Computed values

Within r²SCAN linear response, Ca3Fe2O5Br2 (Imm2) is found to have a magnon bandwidth by linear response of 141 meV, a Curie-Weiss temperature by linear response of -1243 K and a magnon speed by linear response of 51.0 km/s.
Within r²SCAN linear response, hexagonal Rb$_2$NiPdF$_6$ (P6$_3$/mmc, No. 194) is found to have a magnon bandwidth by linear response of 303 meV, a Curie-Weiss temperature by linear response of -583 K, a magnon speed by linear response of 49.4 km/s and a mean-field Néel temperature by linear response of 793 K.
BaFe4O7 (P312) was studied in r²SCAN linear response, where its magnon bandwidth by linear response equals 179 meV, its Curie-Weiss temperature by linear response equals -1270 K and its magnon speed by linear response equals 41.9 km/s.
Within r²SCAN linear response, orthorhombic FeO$_{2}$Tl (Ima2) is found to have a magnon bandwidth by linear response of 168 meV, a Curie-Weiss temperature by linear response of -1401 K and a magnon speed by linear response of 53.3 km/s.
tetragonal Ba$_2$TcO$_4$ (I4/mmm, No. 139) was studied in r²SCAN linear response, where its magnon bandwidth by linear response equals 177 meV, its Curie-Weiss temperature by linear response equals -834 K and its magnon speed by linear response equals 78.3 km/s.
Within r²SCAN linear response, orthorhombic CsTiCl$_4$ (Cmcm, No. 63) is found to have a magnon bandwidth by linear response of 54 meV, a Curie-Weiss temperature by linear response of -103 K and a magnon speed by linear response of 29.8 km/s.
Within r²SCAN linear response, CaFe2Se4 (Cccm) is found to have a magnon bandwidth by linear response of 187 meV, a Curie-Weiss temperature by linear response of -1600 K, a magnon speed by linear response of 79.4 km/s and a mean-field Néel temperature by linear response of 1481 K.
alpha-ferric oxide was studied in r²SCAN linear response, where its magnon bandwidth by linear response equals 161 meV, its Curie-Weiss temperature by linear response equals -1325 K, its magnon speed by linear response equals 49.5 km/s and its mean-field Néel temperature by linear response equals 1385 K. Experimentally, it has a Curie-Weiss temperature of -2940 K (α, from susceptibility well above the Néel temperature).